Calculated properties

Zn7Ga3 in P-1 by HISS => mean density of states in a window of roughly ±0.4 eV centred on E_F 0.201 states/eV per atom
Zr5BN4 in I4/m by HSE06 hybrid DFT => mean density of states in a window of roughly ±0.4 eV centred on E_F 0.230 states/eV per atom
UReB4 in Cmmm, Nb incorporated on the U sublattice (NbU), substitution level 1/4 by HSE06 hybrid DFT => mean density of states in a window of roughly ±0.4 eV centred on E_F 0.337 states/eV per atom
Cs2WClBr5 in I4mm, neutral W self-interstitial (W(i)), 36-atom host supercell by DFT (PBEsol) => mean density of states in a window of roughly ±0.4 eV centred on E_F 0.736 states/eV per atom
D019 Mg3Y, neutral Mg antisite on the Y site (MgY), 24-atom host supercell by r2SCAN meta-GGA => mean density of states in a window of roughly ±0.4 eV centred on E_F 0.661 states/eV per atom
Ba3Sr3Ca in P6_3/m by HISS => mean density of states in a window of roughly ±0.4 eV centred on E_F 1.233 states/eV per atom
Pd3Bi2S2 in I2_13, neutral Pd self-interstitial (Pd(i)), 28-atom host supercell by DFT (PBEsol) => mean density of states in a window of roughly ±0.4 eV centred on E_F 0.292 states/eV per atom
NbVB in I4/mmm, neutral B vacancy (Vac(B)), 30-atom host supercell by HSE06 hybrid DFT => mean density of states in a window of roughly ±0.4 eV centred on E_F 0.378 states/eV per atom
Mg3Ga in P-6m2, neutral Ga vacancy (VGa), 48-atom host supercell by DFT (PBEsol) => mean density of states in a window of roughly ±0.4 eV centred on E_F 0.393 states/eV per atom
YTa2N4 in Cmcm by DFT-LDA => mean density of states in a window of roughly ±0.4 eV centred on E_F 0.168 states/eV per atom
Ti2Zr2MoC5 in R3m, neutral Zr antisite on the Ti site (ZrTi) (site 2 of 2), 40-atom host supercell by r2SCAN meta-GGA => mean density of states in a window of roughly ±0.4 eV centred on E_F 0.228 states/eV per atom
Nb12Pd3In in Pmmm, neutral Nb vacancy (VNb) (site 5 of 5), 32-atom host supercell by mBEEF => mean density of states in a window of roughly ±0.4 eV centred on E_F 0.993 states/eV per atom